First-principles data

## amorphous ternary oxide containing indium and zinc in a mole ratio of 2 to 1, O atom (neighbours In at 2.04 Å (which has 4 O), In at 2.11 Å (5 O), In at 2.30 Å (5 O), In at 2.35 Å (6 O); 2.62 Å from the defect) at an O vacancy holding one H (charge +1; as H on metal; the missing O was bonded to 3 In and 1 Zn; nearest metals In at 1.9 Å, In at 2.3 Å, In at 2.3 Å, Zn at 2.7 Å and In at 3.3 Å)
DFT-r2SCAN results
remark: not checked against measurements; a learned potential made the glass; without the cell's charged background, about 0.2 eV higher per unit of positive charge; with the core hole its sign may differ
initial-state chemical shift of the O 1s binding energy from its mean in the defect-free film: 0.21 eV
O 1s binding energy shift in the initial-state approximation, relative to the same atom without the defect: 0.30 eV

## amorphous ternary oxide containing indium and gallium in a mole ratio of 2 to 1, Ga atom (bonded to 5 O; to 4 O without the defect; 3.33 Å from the defect) at an O vacancy (charge +2; the missing O was bonded to 3 In; nearest metals In at 1.8 Å, In at 2.1 Å, In at 2.5 Å, In at 3.3 Å and Ga at 3.3 Å)
DFT-r2SCAN results
remark: not checked against measurements; a learned potential made the glass; includes a lasting rearrangement of the glass; without the cell's charged background, about 0.2 eV higher per unit of positive charge; with the core hole its sign may differ
initial-state chemical shift of the Ga 1s binding energy from its mean in the defect-free film: 0.07 eV
Ga 1s binding energy shift in the initial-state approximation, relative to the same atom without the defect: 0.04 eV

## amorphous InGaZnO4 of low density (4.75 g/cm³), In atom (neighbours O at 2.06, 2.07, 2.13, 2.25, 2.28 and 2.31 Å; nearest metal Ga at 3.01 Å; 6.8 Å from the defect) at an O vacancy holding one H (charge 0; as H on metal; the missing O was bonded to 3 In; nearest metals In at 2.2 Å, In at 2.3 Å, In at 2.4 Å, Zn at 3.2 Å and In at 3.7 Å)
LAK on r²SCAN geometries results
remark: not checked against measurements; a learned potential made the glass; it may ionize in a larger cell; the isotropic part lacks core polarization; this form is never the stable one in HSE06
isotropic hyperfine constant A_iso of ¹¹⁵In: 88.0 MHz
smallest-magnitude principal value of the ¹¹⁵In hyperfine tensor: 86.0 MHz
principal ¹¹⁵In hyperfine coupling constant of intermediate magnitude: 87.0 MHz
largest-magnitude principal value of the ¹¹⁵In hyperfine tensor: 90.0 MHz

## polar o-ZrO2 with 12.5% of the cations replaced by Ce, (001)-oriented film at -2% epitaxial strain, biaxial, one Zr28Ce4O64 special quasirandom structure, uniform switching through the Pbcm phase, oxygen ions passing through the cation planes
HSE06 on r²SCAN+rVV10 geometries results
remark: not checked against measurements
energy barrier for polarization reversal: 147.2 meV per formula unit

## CF2C(OH)CHC(CF3)OH* → CF3C(O)CHC(CF2)OH* + H*, Al/Cu-terminated η2-CuAl(001), axes b < c < a
optB88-vdW//rev-vdW-DF2 results
remark: the same calculation in rev-vdW-DF2 missed its lab check
forward activation barrier from the adsorbed reactant: 0.69 eV
transition-state energy referenced to the vapor-phase reactant: -1.90 eV

## otherwise clean GaN(10-10), with one Si atom in the nearest like top site that isn't bonded to the site, reaction NH3(g) + CH3* → NH2* + CH4(g) (exchange with a surface group; the molecule's H atom bonds to the surface group's C atom, and the rest of the molecule stays on the surface) at a surface Ga atom, a neighbouring N bears H, 1.32 nm² cell
r²SCAN+rVV10 results
remark: not checked against measurements
adsorption energy before reaction (negative if bound): -1.96 eV
E(separated products) − E(separated reactants): -1.04 eV
reaction energy excluding product desorption (separated reactants to adsorbed products): -1.35 eV
desorption energy of the gas-phase product: 0.32 eV

## (0001) face of beta-Si3N4 carrying 6.0 NH2 sites and 6.0 NH sites per nm², band of the Si-N stretch of NH2 bonded to Si (mixed with the motion of the slab's own bonds; 5 modes per cell) at the reacting site before the step N-H* + Hf(NEtMe)4 → N-Hf(NEtMe)3* + HNEtMe, 1.5 nm² per periodic cell
r²SCAN+rVV10 results
remark: not checked against measurements
infrared band strength per cell for out-of-plane polarisation: 110 km/mol

## pristine Cu2O(111), C atom (in C3H9Si; bonded to 3 H and Si; one of 3 alike) of reacted SiHMe3 (split into C3H9Si (on O) and OH (with O from the slab, with no bond to the surface)), coverage 0.81 × 10¹⁴ cm⁻²
HSE06 ΔSCF on r²SCAN+rVV10 geometries results
remark: its lab check passed, but had no case like this; another termination may be more stable; the surface is metastable, as it has a lower form; includes a rearrangement of the slab; other products may be lower
C 1s core ionization energy (relative to the vacuum level of the surface with no adsorbate, calibrated using one experimental peak): 289.54 eV